S replacing O (S_O) in m-HfO2 (charge +1, spin 1/2, on the O site with 3 Hf at a mean 2.08 Å, about C1 symmetry, nucleus: S with 2 O at 2.35 to 2.58 Å and 4 Hf at 2.43 to 2.89 Å, part of the defect and with the most spin) was studied in r²SCAN on HSE06 geometries (remark: this charge is never the stable one; the isotropic part lacks core polarization), where its isotropic hyperfine parameter a for ³³S equals 49.6 MHz and its ³³S anisotropic hf interaction constant b (A_parallel = a_iso + 2b) equals 56.6 MHz.

Within DD-PBE0 on HSE06 geometries, the complex formed by S on a lattice site and C on a lattice site (S_Si–C_Si) in Si-I (charge +1, spin 1/2, about C3v symmetry, nucleus: S with 3 Si at 2.30 to 2.31 Å, part of the defect, 3.21 Å from the atom with the most spin) (remark: sensitive to the k-mesh; the isotropic part lacks core polarization) is found to have an isotropic hyperfine parameter a for ³³S of 27.3 MHz and a ³³S anisotropic hf interaction constant b (A_parallel = a_iso + 2b) of 0.80 MHz.